Ag₂Au₂Ga [Cmcm, no. 63] | GGA-PBEsol | formation energy -0.07 eV per atom
CrRh₂Sn [I4/mmm, no. 139] | GGA-PBEsol | formation energy -0.31 eV per atom
Hf₂S₅SeSn [P3m1, no. 156], -3% equibiaxial strain in (0001) | r2SCAN+D3(BJ) | volume 21.9 Å³ per atom
FeCoB2 [Amm2], +1% biaxial strain in the (100) plane | PET-OMat-S (machine-learned potential) | energy relative to the unstrained cell 1.891 meV/atom | mean in-plane stress, positive in tension 3.755 GPa
CdHg3S4 [R3m] | r²SCAN | volume 26.0 Å³ per atom
Ta3Cu2 [I4/mmm] | r²SCAN | volume 15.6 Å³ per atom
MgNi2Te3 [P6322], -1.6% biaxial strain in the (0001) plane | GGA-PBEsol | density of states within about 0.4 eV of the Fermi level 0.583 states/eV per atom | energy relative to the unstrained cell 3.888 meV/atom | mean in-plane stress, positive in tension -1.872 GPa
ordered HfSi₀.₅Ge₀.₅ [Pmmm, no. 47] | GGA-PBEsol | volume 17.6 Å³ per atom
C₈H₈BrNSe₂ [P2₁, no. 4] | rVV10 | electron effective mass 2.11 electron masses
Al₂CuNiRu₂ [P4mm, no. 99], at 20 GPa | r²SCAN | volume 11.6 Å³ per atom
TiMo5 [Cmmm] | GGA-PBEsol | elastic Debye temperature 455.1 K
ZrFe2In [P4/mmm] | r²SCAN (remark: doubtful: it relaxed to a cell whose proportions differ from the given one's by over 8%) | density of states within about 0.2 eV of the Fermi level 0.839 states/eV per atom | mean Fermi velocity 2.937 10⁵ m/s | spin polarisation near the Fermi level -29.60 % | shear modulus (Hill average) 37.14 GPa | Young's modulus (Hill average) 99.26 GPa | elastic constant C11 133.8 GPa
AlH₆Lu [R3̄m, no. 166] | r²SCAN | electron effective mass 0.29 electron masses
Ag2CdSiSe4 [I-42m] | WC | volume 25.0 Å³ per atom
PaRu2In [Fm-3m], -1.6% biaxial strain in the (001) plane | PET-MAD-S 1.6 (machine-learned potential) | volume 18.0 Å³ per atom
ordered In₀.₇₅Ga₀.₂₅Te, atomically thin sheet, uniaxially strained by +1.5% along a shortest lattice vector, transverse dimensions unchanged | GGA-PBEsol | ionization energy 5.42 eV
Ta8Mo [I4/mmm] | HSE | formation energy -0.05 eV per atom
CO₂-III, at 0.5 GPa | EV93 | electron effective mass 0.74 electron masses
Au₅Cr₂Si [Pbam, no. 55] | HISS (remark: not the ground state) | calculated band gap 0.00 eV
ordered Fe₂NiIn₀.₅Ga₀.₅ [P4̄m2, no. 115] | r²SCAN | volume 12.6 Å³ per atom
AuCu [Pm-3m] | AM05 | density of states within about 0.2 eV of the Fermi level 0.293 states/eV per atom | mean Fermi velocity 11.19 10⁵ m/s
HfS₈Sn₂V [P3m1, no. 156] | mBEEF (remark: doubtful: it includes the strain energy of another functional's geometry) | formation energy -0.82 eV per atom
ZrNb2Ti3Ge2Si [Amm2], -2.4% biaxial strain in the (010) plane | rMS-RPBEl | density of states within about 0.2 eV of the Fermi level 0.358 states/eV per atom
MgPt₉Zr₂ [P4/mmm, no. 123], +2% equibiaxial strain in (110) | r2SCAN+D3(BJ)+SOC | density of states within about 0.4 eV of the Fermi level 0.537 states/eV per atom